{"formula": "gallium mononitride", "case": "Mn incorporated on the Ga sublattice complexed with Zn incorporated on the Ga sublattice (MnGa–ZnGa), charge 0, spin 3/2, about Cs symmetry, nucleus: Ga with 4 N at 1.91 to 2.00 Å, 3.2 Å from the atom with the most spin, mean of 2 alike", "xc": "HSE06", "remark": "the isotropic part lacks core polarization", "isotropic hf interaction constant a of ⁶⁹Ga [MHz]": 25.2, "axial hyperfine coupling constant b of ⁶⁹Ga (with A∥ = a + 2b) [MHz]": 1.49}
{"formula": "beta-gallium sesquioxide", "case": "Mo incorporated on the Ga sublattice (MoGa), charge 0, spin 3/2, on the Ga site with 6 O at a mean 2.00 Å, about Cs symmetry, nucleus: Ga with 4 O at 1.82 to 1.86 Å, 3.37 Å from the atom with the most spin, mean of 2 alike", "xc": "r²SCAN on HSE06 geometries", "remark": "the isotropic part lacks core polarization; in a test radical the isotropic part was over 25% off the all-electron value", "isotropic hf interaction constant a of ⁶⁹Ga [MHz]": 26.0, "axial hyperfine coupling constant b of ⁶⁹Ga (with A∥ = a + 2b) [MHz]": 0.91}
{"formula": "α-aluminum(III) oxide", "case": "Ga incorporated on the Al sublattice complexed with Mg incorporated on the Al sublattice (GaAl–MgAl), charge +1, spin 1, about C1 symmetry, nucleus: Ga with 6 O at 1.90 to 2.06 Å, part of the defect, 4.86 Å from the atom with the most spin", "xc": "HSE06", "remark": "the isotropic part lacks core polarization", "isotropic hf interaction constant a of ⁶⁹Ga [MHz]": -7.28, "axial hyperfine coupling constant b of ⁶⁹Ga (with A∥ = a + 2b) [MHz]": 0.54}
{"formula": "gallium monoarsenide", "case": "Ga on the As site complexed with O incorporated on the As sublattice (GaAs–OAs), charge 0, spin 1/2, about C1 symmetry, nucleus: Ga with 3 As at 2.46 to 2.50 Å and 1 Ga at 2.49 Å, 2.49 Å from the atom with the most spin", "xc": "PBEsol on HSE06 geometries", "remark": "the isotropic part lacks core polarization", "isotropic hf interaction constant a of ⁶⁹Ga [MHz]": 240, "axial hyperfine coupling constant b of ⁶⁹Ga (with A∥ = a + 2b) [MHz]": 19.2}
{"formula": "rutile titanium(IV) oxide", "sg": "No. 136", "case": "Ga incorporated on the Ti sublattice complexed with the H interstitial (Ga(Ti)–H(i)), charge -1, spin 1/2, about C1 symmetry, nucleus: Ga with 6 O at 1.94 to 2.03 Å, part of the defect, 3.5 Å from the atom with the most spin", "xc": "r²SCAN on HSE06 geometries", "remark": "the isotropic part lacks core polarization; in a test radical the isotropic part was over 25% off the all-electron value", "isotropic hf interaction constant a of ⁶⁹Ga [MHz]": 1.65, "axial hyperfine coupling constant b of ⁶⁹Ga (with A∥ = a + 2b) [MHz]": 0.21}
{"formula": "gallium monophosphide", "case": "Pt incorporated on the Ga sublattice (PtGa), charge +1, spin 1, about Cs symmetry, nucleus: Ga with 4 P at 2.35 to 2.38 Å, 3.86 Å from the atom with the most spin, mean of 2 alike", "xc": "DD-PBE0 on HSE06 geometries", "remark": "the ground state is unsure; rough, as it's sensitive to the k-mesh; the isotropic part lacks core polarization", "isotropic hf interaction constant a of ⁶⁹Ga [MHz]": 31.0, "axial hyperfine coupling constant b of ⁶⁹Ga (with A∥ = a + 2b) [MHz]": 3.65}